DFT results

CdPt2In in Pmm2 was studied in DFT-PBEsol, where its K0 equals 164 GPa.

Within PET-OMat-S (machine-learned potential), Sc2TaTi3Fe6 in I4mm is found to have a K0 of 162 GPa.

Within MACE-MPA-0 (machine-learned potential), CrPd₂Zn in Fmmm is found to have a K0 of 146 GPa.

Al₅CuNi₂ in Pm was studied in DFT-PBEsol, where its K0 equals 126 GPa.

Within PET-OMAD-S+D3(BJ) (machine-learned potential), Al₄GaSb₅ in I4̄m2 is found to have a K0 of 56 GPa.

Zr2TaVN4 in P3m1 was studied in MACE-MPA-0 (machine-learned potential), where its K0 equals 257 GPa.

CuGaPPd₄ in P4/mmm was studied in PET-OMat-S (machine-learned potential), where its K0 equals 156 GPa.

NaSe₂Tl in R3m was studied in DFT-PBEsol, where its K0 equals 37 GPa.

Ti4Pt4SiGe3 in P-43m was studied in PET-OMAD-S (machine-learned potential), where its K0 equals 159 GPa.

Within PET-OMat-S (machine-learned potential), GaNbPt in F4̄3m is found to have a K0 of 156 GPa.

AgC₂Cs in P4/mmm was studied in B3LYP+SOC, where its K0 equals 22 GPa.

Within MACE-MPA-0 (machine-learned potential), Hf3FeCo2Pt6 in C2/m is found to have a K0 of 240 GPa.

Within DFT-PBEsol, Bi₃Mn₆S₂Se in C2/m is found to have a K0 of 67 GPa.

N₅Nb₂Ti₂V in P3m1 was studied in PET-OMAD-S (machine-learned potential), where its K0 equals 282 GPa.

LaO in Fm3̄m was studied in DFT-r2SCAN, where its K0 equals 135 GPa.

CaCrMnP₂ in I4̄m2 was studied in PET-OMat-S (machine-learned potential), where its K0 equals 55 GPa.

Within GFN1-xTB (tight binding), Si₅Sn in Cmc2₁ is found to have a K0 of 72 GPa.

Ag2AuCu5 in Cmmm was studied in EAM (force field) (remark: doubtful: it relaxed to a cell whose proportions differ from the given one's by over 8%), where its K0 equals 132 GPa.

C₂SiZr in P3m1 was studied in SOGGA11, where its K0 equals 168 GPa.

Within GFN1-xTB (tight binding), In5P2As3 in I-4m2 is found to have a K0 of 59 GPa.

Ag₂SiTe₃ in Cmc2₁ was studied in DFT-PBEsol, where its K0 equals 49 GPa.

As₃Ba₄BiCd₂ in Cm was studied in MACE-MPA-0 (machine-learned potential), where its K0 equals 29 GPa.

Within DFT-r2SCAN, CuGa₃P₂Se₂ in P4̄m2 is found to have a K0 of 79 GPa.

NbTa₂V in Fm3̄m was studied in MACE-MPA-0 (machine-learned potential), where its K0 equals 177 GPa.